First-principles data

Calculations on wolframite InTaO4 (gap: G0W0) with r2SCAN with the gap of G0W0 from r2SCAN, with independent particles yield a maximum principal long-wavelength index of refraction of 2.06 and an effective single-oscillator energy of 9.8 eV.
Calculations on AgSbS2 in No. 62 with r2SCAN with the gap of HSE06, with independent particles yield a maximum principal long-wavelength index of refraction of 3.25 and an effective single-oscillator energy of 4.1 eV.
Calculations on zinc-blende GaAs with r2SCAN+rVV10 with the gap of HSE06, with independent particles yield a maximum principal long-wavelength index of refraction of 3.26 and an effective single-oscillator energy of 4.0 eV.
With r2SCAN with the gap of HSE06, with independent particles, we obtain for K5Na3Ta5Nb3O24 in No. 1 a maximum principal long-wavelength index of refraction of 2.12 and an effective single-oscillator energy of 7.6 eV.
Calculations on La5AlSi2O13 in No. 11 with r2SCAN with the gap of HSE06, with independent particles yield a maximum principal long-wavelength index of refraction of 1.86 and an effective single-oscillator energy of 11.1 eV.
With r2SCAN+rVV10 with the gap of HSE06, with independent particles, we obtain for Pb9TiO11 in No. 75 a maximum principal long-wavelength index of refraction of 2.51 and an effective single-oscillator energy of 5.8 eV.
With r2SCAN with the gap of HSE06, with independent particles, we obtain for Ba2LaTaO6 in No. 12 a maximum principal long-wavelength index of refraction of 2.03 and an effective single-oscillator energy of 9.4 eV.
With r2SCAN with the gap of HSE06, with independent particles, we obtain for LiNb2O5 in No. 1 a maximum principal long-wavelength index of refraction of 2.49 and an effective single-oscillator energy of 4.7 eV.